Ge5Pt5Ta4 (I-4), temperature: 900, doping: 20
functional: r2SCAN with spin-orbit coupling
conductivity effective mass at an electron concentration of 10²⁰ cm⁻³ and 900 K: 1.23 mₑ
peak thermoelectric power factor (PF) for electrons at 900 K with a constant relaxation time of 10 fs: 21.6 μW/(cm K²)
n-type PF_max (best axis, 900 K, τ = 10 fs): 42.0 μW/(cm K²)
hole conductivity effective mass m*c (p = 10²⁰ cm⁻³, T = 900 K): 4.81 mₑ
p-type PF_max (900 K, τ = 10 fs): 18.0 μW/(cm K²)
peak thermoelectric power factor (PF) for holes along the most favourable axis at 900 K with a constant relaxation time of 10 fs: 30.3 μW/(cm K²)

LaAg3SnO5 (P1)
functional: r2SCAN+rVV10
enthalpy of formation: -1.61 eV/atom